Formula	Space group	Case	Theory	Remark	Result
AgCu₅Ni	R3m	-	MACE-MPA-0 (machine-learned potential)	-	B0 129 GPa
Sr2SnSb2	P4/mbm	(100) surface, 12.3 Å film	MS-B86bl	doubtful: it includes the strain energy of another functional's geometry	surface energy σ 0.38 J/m2
N₆ScY₅	C2/m	-	DD-RSH-CAM	-	calculated largest eigenvalue gap in the neighborhood of the Fermi level 1.128 eV; calculated HOMO-LUMO gap 1.128 eV
Ca₃CuN₂O	P4/mmm	-	DFT (PBEsol)	-	DOS within ~0.2 eV of EF 0.527 states/eV per atom; Voigt–Reuss–Hill shear modulus 55.86 GPa; Young's modulus (Voigt–Reuss–Hill average) 141.0 GPa; elastic stiffness constant C11 161.1 GPa; elastic stiffness constant C12 63.57 GPa; elastic stiffness constant C13 50.44 GPa
Mo2S2SeTe	C2/m	sheet, 3 layers	HSE06+D3	-	mean nearest-neighbour (NN) spacing 2.451 Å; separation of the outermost nuclei along the surface normal 17.05 Å; average layer-to-layer distance 6.714 Å
stannite-type AZTS	-	O_S, 1 in 16	DFT (PBEsol)	-	ΔE_sub -0.60 eV
Mo₂RhTi₂	I4/mmm	Hf_Mo, 1 in 10	HSE06 hybrid DFT	-	ΔE_sub 1.07 eV
PtRu₆	P3̄m1	Ni_Pt, 12.5% Ni	DFT (PBEsol)	-	DOS within ~0.4 eV of EF 0.899 states/eV per atom